DFT results

Calculations on the recoil ejection of Ga from the surface of clean GaSb(110) surface (Ga atom 0.77 Å below the topmost atom, with 3 Ga-Sb bonds to the surface, recoil along the outward surface normal, 1.58 nm² cell, 0 K) with PBEsol on r2SCAN geometries (remark: not checked against measurements) yield an unrelaxed binding energy of Ga (cost of removal as a neutral atom, all atoms fixed) of 5.08 eV.